With r²SCAN+rVV10, we obtain for Fm-3m Al(111) on P63/mmc NiAs(10-10) a work of interfacial separation of 1.76 J/m2, a minimum atom–atom distance between film and substrate of 2.48 Å and a work function of Al minus that of NiAs of -0.805 eV. With r²SCAN+rVV10, we obtain for the Pb(001)/VC(001) interface a work of separation (WoS) of 0.920 J/m2, an interfacial work of adhesion (bounded above by 2γ of the metal) of 0.922 J/m2, a wetting angle of 12.3 degrees and an interlayer distance at the interface of 2.67 Å. With r²SCAN+rVV10, we obtain for CuInS2(110) with a K2HgO2(001) overlayer a work of interfacial separation of 0.441 J/m2, a minimum atom–atom distance between film and substrate of 2.07 Å and an interface dipole barrier of -2.51 eV. Calculations on InGaAs2(100) [zincblende (110)] with an Au(110) overlayer with r²SCAN+rVV10 (remark: this method failed a lab check: work of separation) yield a work of interfacial separation of 1.51 J/m2. Calculations on AgGaSe2(101) with a KH(110) overlayer with r²SCAN+rVV10 yield a work of interfacial separation of 0.898 J/m2, a minimum atom–atom distance between film and substrate of 1.70 Å and an interface dipole barrier of -2.30 eV. With r²SCAN+rVV10, we obtain for Ac2O3(0001) with a Sb2Te2Se(0001) overlayer a work of interfacial separation of 0.419 J/m2, a minimum atom–atom distance between film and substrate of 3.61 Å and an interface dipole barrier of 0.0649 eV. Calculations on hexagonal MoTe2(0001) with a MgSiN2(100) overlayer with r²SCAN+rVV10 yield a work of interfacial separation of 0.505 J/m2, a minimum atom–atom distance between film and substrate of 3.14 Å and an interface dipole barrier of -0.0831 eV. Calculations on Pnma LaAsTe(001) on Pmn21 Cu2HgSiS4(010) with r²SCAN+rVV10 yield a work of interfacial separation of 0.738 J/m2, a minimum atom–atom distance between film and substrate of 2.65 Å and an interface dipole barrier of -0.949 eV. Calculations on hexagonal MoTe2(0001) with a HgI2(001) overlayer with r²SCAN+rVV10 yield a work of interfacial separation of 0.219 J/m2, a minimum atom–atom distance between film and substrate of 3.90 Å and an interface dipole barrier of 0.0460 eV. With r²SCAN+rVV10, we obtain for BaSnO3(100) with an orthorhombic SrZrO3(010) overlayer a work of interfacial separation of 3.10 J/m2, a minimum atom–atom distance between film and substrate of 2.02 Å and an interface dipole barrier of -1.51 eV. Calculations on Cr3Si(110) with an Ag2F(01-11) overlayer with r²SCAN+rVV10 yield a work of interfacial separation of 3.14 J/m2, a minimum atom–atom distance between film and substrate of 1.87 Å and a work function of Ag2F minus that of Cr3Si of 0.536 eV. Calculations on Fm-3m K2O(110) on Fm-3m MgO(100) with r²SCAN+rVV10 yield a work of interfacial separation of 0.529 J/m2, a minimum atom–atom distance between film and substrate of 2.04 Å and an interface dipole barrier of -1.47 eV. With r²SCAN+rVV10, we obtain for SnSe(100) [Pnma] with a Ti5Al2C3(0001) overlayer (remark: this method failed a lab check: work of separation) a work of interfacial separation of 3.10 J/m2. With r²SCAN+rVV10, we obtain for tetragonal GeO2(100) with a Sr2GeSe4(010) overlayer a work of interfacial separation of 0.426 J/m2, a minimum atom–atom distance between film and substrate of 2.49 Å and an interface dipole barrier of -1.46 eV. With r²SCAN+rVV10, we obtain for Fm-3m YN(100) on Pna21 MgGeN2(100) a work of interfacial separation of 1.54 J/m2, a minimum atom–atom distance between film and substrate of 1.96 Å and an interface dipole barrier of -1.17 eV. With r²SCAN+rVV10, we obtain for Pmmn Cu3Al(001) on P4/nmm SrHCl(001) (remark: this method failed a lab check: work of separation) a work of interfacial separation of 0.476 J/m2. With r²SCAN+rVV10, we obtain for Au(100) with an IrO2(110) overlayer a work of interfacial separation of 1.66 J/m2, a minimum atom–atom distance between film and substrate of 2.14 Å and a work function of IrO2 minus that of Au of 0.944 eV. With r²SCAN+rVV10, we obtain for SiO2(101) [I-42d] with a SrCaSi(100) overlayer a work of interfacial separation of 1.28 J/m2, a minimum atom–atom distance between film and substrate of 2.23 Å and an interface dipole barrier of -2.13 eV. With r²SCAN+rVV10, we obtain for DyNiSb(110) with an AlAs(110) overlayer a work of interfacial separation of 1.38 J/m2, a minimum atom–atom distance between film and substrate of 2.37 Å and an interface dipole barrier of 0.960 eV. Calculations on R3m InGaZnO4(11-20) on I4mm Pb2ZrTiO6(110) [perovskite (100)] with r²SCAN+rVV10 yield a work of interfacial separation of 1.99 J/m2, a minimum atom–atom distance between film and substrate of 1.98 Å and an interface dipole barrier of 0.525 eV. Calculations on Fm-3m PbS(100) on Ibam SiS2(010) with r²SCAN+rVV10 yield a work of interfacial separation of 0.235 J/m2, a minimum atom–atom distance between film and substrate of 3.41 Å and an interface dipole barrier of 0.0512 eV. With r²SCAN+rVV10, we obtain for AlP(110) with a Mo2N(001) overlayer (remark: this method failed a lab check: work of separation) a work of interfacial separation of 1.76 J/m2. With r²SCAN+rVV10, we obtain for LaSeF(10-10) with a Ta3B2(100) overlayer (remark: this method failed a lab check: work of separation) a work of interfacial separation of 1.10 J/m2. Calculations on Fm-3m Pd(100) on Fm-3m LuS(100) with r²SCAN+rVV10 yield a work of interfacial separation of 3.77 J/m2, a minimum atom–atom distance between film and substrate of 2.80 Å and a work function of Pd minus that of LuS of 2.88 eV.